Computed values

* an isolated pair of neutral Rb and Y atoms, lowest electronic state found, the interaction energy over the bare nuclei's repulsion: scalar-relativistic r2SCAN (remark: not checked against measurements) screening function φ(0.3 Å) 0.132, screening function φ(0.35 Å) 0.103, screening function φ(0.4 Å) 0.0817, screening function φ(0.45 Å) 0.0671, screening function φ(0.5 Å) 0.0544, screening function φ(0.6 Å) 0.0352
* single gas-phase pair of neutral Cs atoms, lowest electronic state found, the interaction energy over the bare nuclei's repulsion: scalar-relativistic r2SCAN (remark: not checked against measurements) screening function φ(3.75 Å) 2.69e-06, screening function φ(4 Å) -1.01e-05
* an isolated pair of neutral Si and Se atoms, lowest electronic state found, the interaction energy over the bare nuclei's repulsion: scalar-relativistic r2SCAN (remark: not checked against measurements) screening function φ(0.5 Å) 0.0706, screening function φ(0.6 Å) 0.0482, screening function φ(0.7 Å) 0.0324, screening function φ(0.8 Å) 0.0225, screening function φ(0.9 Å) 0.0162, screening function φ(1 Å) 0.0119
* single gas-phase pair of neutral N and Zn atoms, lowest electronic state found, the interaction energy over the bare nuclei's repulsion: scalar-relativistic r2SCAN (remark: not checked against measurements) screening function φ(0.125 Å) 0.416, screening function φ(0.15 Å) 0.360, screening function φ(0.2 Å) 0.272, screening function φ(0.25 Å) 0.211, screening function φ(0.3 Å) 0.169, screening function φ(0.35 Å) 0.139
* single gas-phase pair of neutral Cl and Mn atoms, lowest electronic state found, the interaction energy over the bare nuclei's repulsion: scalar-relativistic r2SCAN (remark: not checked against measurements) screening function φ(0.2 Å) 0.266, screening function φ(0.25 Å) 0.211, screening function φ(0.3 Å) 0.166, screening function φ(0.35 Å) 0.131, screening function φ(0.4 Å) 0.105, screening function φ(0.45 Å) 0.0847
* an isolated pair of neutral V and Cd atoms, lowest electronic state found, the interaction energy over the bare nuclei's repulsion: scalar-relativistic r2SCAN (remark: not checked against measurements) screening function φ(0.25 Å) 0.177, screening function φ(0.3 Å) 0.138, screening function φ(0.35 Å) 0.108, screening function φ(0.4 Å) 0.0862, screening function φ(0.45 Å) 0.0699, screening function φ(0.5 Å) 0.0576
* single gas-phase pair of neutral Fe and W atoms, lowest electronic state found, the interaction energy over the bare nuclei's repulsion: scalar-relativistic r2SCAN (remark: not checked against measurements) screening function φ(0.3 Å) 0.114, screening function φ(0.35 Å) 0.0881, screening function φ(0.4 Å) 0.0680, screening function φ(0.45 Å) 0.0532, screening function φ(0.5 Å) 0.0422, screening function φ(0.6 Å) 0.0272
* single gas-phase pair of neutral Ti and Lu atoms, lowest electronic state found, the interaction energy over the bare nuclei's repulsion: scalar-relativistic r2SCAN (remark: not checked against measurements) screening function φ(0.7 Å) 0.0190, screening function φ(0.8 Å) 0.0126, screening function φ(0.9 Å) 0.00836
* single gas-phase pair of neutral P and Ar atoms, lowest electronic state found, the interaction energy over the bare nuclei's repulsion: scalar-relativistic r2SCAN (remark: not checked against measurements) screening function φ(2.8 Å) 0.000240, screening function φ(3 Å) 0.000129, screening function φ(3.25 Å) 5.36e-05, screening function φ(3.5 Å) 1.74e-05
* single gas-phase pair of neutral Ge atoms, lowest electronic state found, the interaction energy over the bare nuclei's repulsion: scalar-relativistic r2SCAN (remark: not checked against measurements) screening function φ(0.25 Å) 0.176, screening function φ(0.3 Å) 0.139, screening function φ(0.35 Å) 0.107, screening function φ(0.4 Å) 0.0841, screening function φ(0.45 Å) 0.0678, screening function φ(0.5 Å) 0.0550
* single gas-phase pair of neutral B and Zn atoms, lowest electronic state found, the interaction energy over the bare nuclei's repulsion: scalar-relativistic r2SCAN (remark: not checked against measurements) screening function φ(0.1 Å) 0.488, screening function φ(0.125 Å) 0.424, screening function φ(0.15 Å) 0.369, screening function φ(0.2 Å) 0.279, screening function φ(0.25 Å) 0.215, screening function φ(0.3 Å) 0.170
* single gas-phase pair of neutral Li and Be atoms, lowest electronic state found, the interaction energy over the bare nuclei's repulsion: scalar-relativistic r2SCAN (remark: not checked against measurements) screening function φ(1.2 Å) 0.0375, screening function φ(1.3 Å) 0.0313, screening function φ(1.4 Å) 0.0248, screening function φ(1.5 Å) 0.0189, screening function φ(1.6 Å) 0.0137, screening function φ(1.8 Å) 0.00600
* an isolated pair of neutral Tc and Ir atoms, lowest electronic state found, the interaction energy over the bare nuclei's repulsion: scalar-relativistic r2SCAN (remark: not checked against measurements; r2SCAN's free Tc atom has a configuration that isn't the lowest in CCSD(T); lacks spin-orbit coupling, which matters here) screening function φ(1.1 Å) 0.00327, screening function φ(1.2 Å) 0.00213, screening function φ(1.3 Å) 0.00134, screening function φ(1.4 Å) 0.000804, screening function φ(1.5 Å) 0.000445, screening function φ(1.6 Å) 0.000208
* single gas-phase pair of neutral Kr and Sn atoms, lowest electronic state found, the interaction energy over the bare nuclei's repulsion: scalar-relativistic r2SCAN (remark: not checked against measurements) screening function φ(0.3 Å) 0.123, screening function φ(0.35 Å) 0.0982, screening function φ(0.4 Å) 0.0790, screening function φ(0.45 Å) 0.0626, screening function φ(0.5 Å) 0.0506, screening function φ(0.6 Å) 0.0347
* single gas-phase pair of neutral Ca and Tl atoms, lowest electronic state found, the interaction energy over the bare nuclei's repulsion: scalar-relativistic r2SCAN (remark: not checked against measurements) screening function φ(0.7 Å) 0.0221, screening function φ(0.8 Å) 0.0152, screening function φ(0.9 Å) 0.0108
* single gas-phase pair of neutral As and Rb atoms, lowest electronic state found, the interaction energy over the bare nuclei's repulsion: scalar-relativistic r2SCAN (remark: not checked against measurements) screening function φ(0.7 Å) 0.0244, screening function φ(0.8 Å) 0.0167, screening function φ(0.9 Å) 0.0120, screening function φ(1 Å) 0.00878, screening function φ(1.1 Å) 0.00649, screening function φ(1.2 Å) 0.00477
* single gas-phase pair of neutral Ti and Hg atoms, lowest electronic state found, the interaction energy over the bare nuclei's repulsion: scalar-relativistic r2SCAN (remark: not checked against measurements) screening function φ(0.7 Å) 0.0204, screening function φ(0.8 Å) 0.0138, screening function φ(0.9 Å) 0.00953
* single gas-phase pair of neutral Ar and Ge atoms, lowest electronic state found, the interaction energy over the bare nuclei's repulsion: scalar-relativistic r2SCAN (remark: not checked against measurements) screening function φ(0.2 Å) 0.259, screening function φ(0.25 Å) 0.198, screening function φ(0.3 Å) 0.154, screening function φ(0.35 Å) 0.122, screening function φ(0.4 Å) 0.0995, screening function φ(0.45 Å) 0.0825
* single gas-phase pair of neutral Hg and Pb atoms, lowest electronic state found, the interaction energy over the bare nuclei's repulsion: scalar-relativistic r2SCAN (remark: not checked against measurements; lacks spin-orbit coupling, which matters here) screening function φ(1.2 Å) 0.00224, screening function φ(1.3 Å) 0.00160, screening function φ(1.4 Å) 0.00113, screening function φ(1.5 Å) 0.000788, screening function φ(1.6 Å) 0.000547, screening function φ(1.8 Å) 0.000255
* single gas-phase pair of neutral V and La atoms, lowest electronic state found, the interaction energy over the bare nuclei's repulsion: scalar-relativistic r2SCAN (remark: not checked against measurements; r2SCAN's free V atom has a configuration that isn't the lowest in CCSD(T); r2SCAN's free La atom has a configuration that isn't the lowest in CCSD(T)) screening function φ(1 Å) 0.00791, screening function φ(1.1 Å) 0.00550, screening function φ(1.2 Å) 0.00383, screening function φ(1.3 Å) 0.00260, screening function φ(1.4 Å) 0.00170, screening function φ(1.5 Å) 0.00105
* an isolated pair of neutral Cu and Cs atoms, lowest electronic state found, the interaction energy over the bare nuclei's repulsion: scalar-relativistic r2SCAN (remark: not checked against measurements) screening function φ(1.4 Å) 0.00166, screening function φ(1.5 Å) 0.00114, screening function φ(1.6 Å) 0.000774, screening function φ(1.8 Å) 0.000320, screening function φ(2 Å) 8.4e-05, screening function φ(2.2 Å) -4.67e-05
* an isolated pair of neutral B and Cs atoms, lowest electronic state found, the interaction energy over the bare nuclei's repulsion: scalar-relativistic r2SCAN (remark: not checked against measurements) screening function φ(2 Å) 0.000177, screening function φ(2.2 Å) -0.000329, screening function φ(2.4 Å) -0.000645
* an isolated pair of neutral Al and Co atoms, lowest electronic state found, the interaction energy over the bare nuclei's repulsion: scalar-relativistic r2SCAN (remark: not checked against measurements) screening function φ(0.15 Å) 0.350, screening function φ(0.2 Å) 0.267, screening function φ(0.25 Å) 0.213, screening function φ(0.3 Å) 0.168, screening function φ(0.35 Å) 0.132, screening function φ(0.4 Å) 0.105
* an isolated pair of neutral Be and Mn atoms, lowest electronic state found, the interaction energy over the bare nuclei's repulsion: scalar-relativistic r2SCAN (remark: not checked against measurements) screening function φ(0.8 Å) 0.0265, screening function φ(0.9 Å) 0.0177, screening function φ(1 Å) 0.0121, screening function φ(1.1 Å) 0.00848, screening function φ(1.2 Å) 0.00611, screening function φ(1.3 Å) 0.00443